{"compound": "ScNiC2", "space_group": "P4/nmm", "system": "(100) surface, 10.0 Å film", "method": "r²SCAN+rVV10", "DOS within ~0.2 eV of E_F [states/eV per atom]": 0.456}
{"compound": "Sr₂PdAg", "space_group": "P4/mmm", "system": "(110) facet, 5.3 Å film", "method": "HSE06", "remark": "doubtful", "DOS within ~0.2 eV of E_F [states/eV per atom]": 0.411}
{"compound": "half-Heusler TiNiSb", "system": "(110) facet, 12.5 Å film", "method": "PBEsol", "DOS within ~0.2 eV of E_F [states/eV per atom]": 0.706}
{"compound": "Pd₄Au₃", "space_group": "Immm", "system": "(010) facet, 3.9 Å film", "method": "PBEsol", "DOS within ~0.2 eV of E_F [states/eV per atom]": 1.178}